Simulation summary

| crystal | symmetry | functional | me* [m_e] |
|---|---|---|---|
| SrAl2SnO6 | I-42m | PBE+D3 | 0.33 |